the gas-phase protolysis SiBr4 + CH3SH → SiBr3SCH3 + HBr / ωB97X-D3(BJ) / length of the first reactant's silicon–bromine bond undergoing reaction: 2.18 Å / MBO of the reacting Si–Br bond in reactant 1: 1.26 / Si Hirshfeld charge (first reactant): 0.25 e / R_H–S (reacting bond in reactant 2): 1.34 Å / Mayer bond order (MBO) of the reactive H–S bond in the second reactant: 0.98
insertion reaction SiBr$_4$ + SiHCl → SiHBrClSiBr$_3$ in the gas phase / ωB97X-D3(BJ) / length of the first reactant's silicon–bromine bond undergoing reaction: 2.18 Å / MBO of the reacting Si–Br bond in reactant 1: 1.26 / Si Hirshfeld charge (first reactant): 0.25 e